Simulation summary

Q: What does r2SCAN+rVV10 give for a Sr<sub>3</sub>PtBi<sub>2</sub>(101) slab (Pnma)?
A: The work function φ is 2.67 eV.

Q: What does r²SCAN give for D019 Fe3Ge (P63/mmc)?
A: The mass density is 8.13 g cm⁻³, the energy relative to competing phases is 37 meV per atom, the atomisation energy per atom is 4.51 eV/atom and the electronic density of states at the Fermi level N(E<sub>F</sub>) is 0.53 per eV per atom.

Q: What does r²SCAN give for RhPtAs4 (P21/c)?
A: The E<sub>f</sub> is -0.51 eV/atom.

Q: What does r²SCAN give for NiTiO<sub>3</sub> (C2/m)?
A: The G is 57 GPa and the modulus of elasticity is 151 GPa.

Q: What does r²SCAN give for a Mg<sub>38</sub>HgS<sub>39</sub>(120) slab (P4)?
A: The γ<sub>surf</sub> is 0.47 J/m^2.

Task: estimate the GGA-PBEsol result for Hf<sub>2</sub>TaWC<sub>4</sub> (P6<sub>3</sub>/mmc).
Answer: V/N 11.3 Å³/atom

Q: What does r²SCAN give for Ba5Sr7Sc2In2Ir4O24 (P2) (no spin)?
A: The mass density is 7.15 g cm⁻³ and the atomisation energy per atom is 5.51 eV/atom.

Q: What does HSE06 give for HgF2 (P42/mnm)?
A: The calculated band-gap energy is 3.37 eV.